DFT results

DFT (r2SCAN) gives an O atom (bonded to 2 Ga and 1 Zn; 2.77 Å from the defect) at interstitial H (charge -1; as H on metal; nearest metals Ga at 1.6 Å, Ga at 2.1 Å, Zn at 3.3 Å, In at 3.3 Å and Ga at 3.3 Å) in amorphous InGaZnO4 (remark: not checked against measurements; a learned potential made the glass; usually not the lowest form at this charge; without the cell's charged background, about 0.2 eV higher per unit of positive charge; with the core hole its sign may differ) a ΔE_B(O 1s, initial state) with respect to the pristine-film O average of -0.25 eV and a change in the atom's initial-state O 1s binding energy on introducing the defect of -0.28 eV.